Simulation summary

Compound; Symmetry; Case; Method; Calculated energy band gap [eV]
RbNa4I5; C2/m, #12; -; DFT-LDA; 3.41
Ti4Ru5Sn; P4/mmm, #123; (110) facet, 4.3 Å thick film; r2SCAN meta-GGA; 0.00
Cd4PbSn3S8; Pmm2, #25; -; HSE06 hybrid DFT; 0.69
Cs2GeF2Cl4; I4/mmm, #139; (100) facet, 10.5 Å thick film; DFT-LDA; 2.96